According to transition-state theory on optB88-vdW//r2SCAN+rVV10, the reaction [C5HF6O2]* + Mo(CO)6 → [C5HF6O2]Mo(CO)5* + CO at a full inhibitor layer of hexafluoroacetylacetone (enol) (bound by Hhfac → C5HO2F6* + ½ H2; 2.6 per nm²) on clean Mo(110) (surface cell area 1.54 nm², p = 10 Pa) (remark: not checked against measurements; a higher saddle may lie on the way; an unconfirmed saddle; with estimated vibrations) has a log10 of the forward rate constant from the adsorbed state (s⁻¹) at 250 °C of -21.1.

At the transition-state theory on rev-vdW-DF2//r2SCAN+rVV10 level, the reaction Ru(EtCp)2 → Ru(EtCp)* + EtCp* (Ru(EtCp)2 = bis(ethylcyclopentadienyl)ruthenium) on Ru(0001), with a full layer of H in fcc hollows (1.01 nm² cell, gas at 10 Pa) (remark: this method missed its lab check on sticking probabilities; another reaction may be faster; crowded by its periodic images; the saddle may be that of another motion; with estimated vibrations) shows a log10 of the forward rate constant from the adsorbed state (s⁻¹) at 250 °C of -7.1.

According to transition-state theory on rev-vdW-DF2//r2SCAN+rVV10, the reaction N-H* + butanal → N-(butanal·H)* on a-Si₃N₄ with 4.3 NH₂/nm² and 4.3 NH/nm² (surface cell area 1.16 nm², p = 10 Pa) (remark: this method missed its lab check on sticking probabilities; its edge-sharing tetrahedra may be unusually reactive; one patch of a glass that a learned potential made; the slab has a lower form; with estimated vibrations) has a log10 of the forward rate constant from the adsorbed state (s⁻¹) at 250 °C of 4.9.

According to transition-state theory on rev-vdW-DF2//r2SCAN+rVV10, the reaction O-[C3H9Si]* + Hf(NMe2)4 → O-Hf(NMe2)3* + [C3H9Si]NMe2 (Hf(NMe2)4 = tetrakis(dimethylamido)hafnium) at a full inhibitor layer of hexamethyldisilazane (bound by SiMe3(NHSiMe3) + H* → SiC3H9* + SiC3H11N; 2.5 per nm²), less one molecule per cell, on amorphous HfO2 with 6.7 OH per nm² (1.19 nm² cell, gas at 10 Pa) (remark: not checked against measurements; from a constrained structure, not a true saddle; one patch of a glass that a learned potential made; other bonds change too; with estimated vibrations) has a log10 of the forward rate constant from the adsorbed state (s⁻¹) at 250 °C of -2.5.